DFT results

crystal & symmetry & system & theory & remark & calculated band gap E$_{g}$ [eV] \\
\hline
As$_{4}$P$_{3}$I$_{3}$ & - & freestanding sheet, +4% biaxial strain in its plane & PBEsol+D3 & - & 0.25 \\
trigonal HfSSe & P3m1, no. 156 & - & rev-vdW-DF2 & - & 0.67 \\
Te2Se7 & P1 & - & HSE06@PBE & - & 0.69 \\
W$_{2}$NbS$_{6}$ & - & freestanding sheet, +2% biaxial strain in its plane & DFT (PBEsol) & - & 0.00 \\
Sb$_{2}$O$_{2}$ClBr & - & freestanding sheet & PBEsol+D3 & - & 1.71 \\
orthorhombic CuPH$_{4}$ & Cmmm, no. 65 & at 4 GPa & rev-vdW-DF2 & - & 0.00 \\
tetragonal CoScLiH$_{5}$ & P4/nmm, no. 129 & - & HSE06 hybrid DFT & doubtful: the step to a band edge, which was taken from another method's bands, may not hold here & 1.30 \\
KPS3 & C2/m & - & HSE06 hybrid DFT & - & 2.93 \\